Simulation summary

rev-vdW-DF2 run on CoCp2 adsorbed on Al/Co-terminated CoAl(110) (remark: this method missed its lab check on binding energies; the program warned about an electronic state) finished: harmonic free energy of adsorption at 10 Pa (200 °C) = 0.04 eV, harmonic free energy of adsorption at 10 Pa (300 °C) = 0.34 eV, harmonic free energy of adsorption at 10 Pa (400 °C) = 0.63 eV
rev-vdW-DF2 run on SiCl3OCH(CH2N(CH3)2)(CH3) adsorbed on Ni/Si-terminated NiSi(111) (remark: this method missed its lab check on binding energies) finished: harmonic free energy of adsorption at 10 Pa (200 °C) = 0.05 eV, harmonic free energy of adsorption at 10 Pa (300 °C) = 0.36 eV, harmonic free energy of adsorption at 10 Pa (400 °C) = 0.66 eV
r2SCAN+rVV10//rev-vdW-DF2 run on SiO adsorbed on the (110) facet of tetragonal-phase MoSi2 terminated by molybdenum and silicon (remark: the same calculation in rev-vdW-DF2 missed its lab check on binding energies) finished: harmonic free energy of adsorption at 10 Pa (200 °C) = -1.43 eV, harmonic free energy of adsorption at 10 Pa (300 °C) = -1.17 eV, harmonic free energy of adsorption at 10 Pa (400 °C) = -0.92 eV
rev-vdW-DF2 run on Cu(111) with adsorbed CF2O (remark: this method missed its lab check on binding energies) finished: harmonic free energy of adsorption at 10 Pa (200 °C) = 0.90 eV, harmonic free energy of adsorption at 10 Pa (300 °C) = 1.11 eV, harmonic free energy of adsorption at 10 Pa (400 °C) = 1.31 eV